1. indium antimonide (space group P4/nmm), on the lattice of InBi: r2SCAN+rVV10 (remark: doubtful) DOS at EF 0.266 states/eV per atom, Fermi velocity averaged over the Fermi surface 6.082 10⁵ m/s